Computed values

| formula | case | method | remark | ¹⁷O A-tensor eigenvalue of smallest magnitude [MHz] | oxygen-17 hyperfine interaction tensor eigenvalue with the middle absolute value [MHz] | largest-magnitude principal value of the ¹⁷O hyperfine tensor [MHz] | core spin-polarisation contribution to A$_{iso}$(¹⁷O) [MHz] |
|---|---|---|---|---|---|---|---|
| alpha-quartz silicon dioxide | $\mathrm{Ag_{Si}}$ center, charge +1, spin 1, about C1 symmetry, nucleus: O with 1 Si at 1.63 Å and 1 Ag at 1.89 Å, 3.15 Å from the atom with the most spin | DFT-HSE06 | a lower, rearranged state exists; may be spin-contaminated | 14.6 | 21.0 | -48.8 | 16.0 |